Computed values

pre-reaction complex for the gas-phase abstraction reaction RhH(PF3)4 + CH3 → Rh(PF3)4 + CH4, doublet
functional: ωB97X-D3(BJ)
Rh–H separation for the bond that undergoes scission in the reaction: 1.59 Å
Mayer bond order of the Rh–H bond broken in the reaction: 0.76
separation of the carbon and hydrogen atoms between which the reaction forms a bond: 4.72 Å
Mayer bond order for the carbon–hydrogen bond established in the course of the reaction: 0.00